DFT results

At the r2SCAN level, a defect pair of Hf-site Ca and O-site N in monoclinic hafnium dioxide in P2_1/c, no. 14 (+3 charge state, on the oxygen site with 3 hafnium neighbors between 2.04 and 2.14 Å) (remark: such values missed their lab check) shows an O 1s initial-state CLS (binding-energy scale, perfect-crystal reference) of one atom at a distance of 3.1 Å from the defect centre of 3.15 eV, an O 1s initial-state CLS (binding-energy scale, perfect-crystal reference) of one atom at a distance of 3.3 Å from the defect centre of 1.10 eV, an O 1s initial-state CLS (binding-energy scale, perfect-crystal reference) of one atom at a distance of 3.7 Å from the defect centre of 0.16 eV, an O 1s initial-state CLS (binding-energy scale, perfect-crystal reference) of one atom at a distance of 3.8 Å from the defect centre of 0.04 eV, an O 1s initial-state CLS (binding-energy scale, perfect-crystal reference) of one atom at a distance of 4.0 Å from the defect centre of 0.90 eV and an O 1s initial-state CLS (binding-energy scale, perfect-crystal reference) of one atom at a distance of 4.7 Å from the defect centre of 0.94 eV.